atomic F adsorbed on bare Cu(110), coverage 0.93 per nm² by rev-vdW-DF2 → min. d(F–Cu), adsorbate F to surface Cu 1.96 angstrom